Computed values

When a neutral O vacancy defect (next to 6 Mg) in MgZnO$_2$ in No. 166 (relative to the pure elements, supercell of 32 atoms) is calculated with PBE, the formation energy is 6.57 eV.
When a neutral Te vacancy defect (site 1 of 5) in Sb$_4$Te$_5$Se in No. 1 (relative to the pure elements, supercell of 30 atoms) is calculated with LDA (remark: doubtful: it includes the strain energy of another functional's geometry), the formation energy is 1.40 eV.
When a neutral P antisite on the Al site (next to 4 P) in Al$_3$P$_2$As in No. 156 (relative to the pure elements, supercell of 24 atoms) is calculated with MACE-MPA-0 (machine-learned potential), the formation energy is 2.75 eV.
When a neutral As antisite on the Al site in Ba$_3$AlAs$_3$ in No. 64 (relative to the pure elements, supercell of 28 atoms) is calculated with PBEsol+D3 (remark: doubtful: it includes the strain energy of another functional's geometry), the formation energy is 1.69 eV.